Calculated properties

Sr2Cu3O5 (Immm), -2.25% biaxial strain in the (001) plane, other dimensions held
functional: r2SCAN meta-GGA
remark: doubtful
energy difference ΔE with respect to the unstrained lattice: 13.62 meV per atom